Computed values

PET-OMAD-S (machine-learned potential) run on cubic Li4Cl3F in Pm-3m (remark: doubtful: the cell and its end members may not have kept one structure) finished: ΔE_mix vs. Fm-3m LiCl and Fm-3m LiF = 108.6 meV atom⁻¹
PET-OMAD-S (machine-learned potential) run on tetragonal Li2ClF in P4/mmm (remark: doubtful: the cell and its end members may not have kept one structure) finished: ΔE_mix vs. Fm-3m LiCl and Fm-3m LiF = 170.6 meV atom⁻¹